First-principles data

Task: estimate the HSE06 result for interstitial N in monoclinic HfO2 (P21/c) (net spin 0 μB at charge +3 and 1 μB at charge +2) (remark: the host also self-traps holes; such energies were too low in their lab check).
Answer: vertical photoionization energy for hole emission from charge state +3 2.34 eV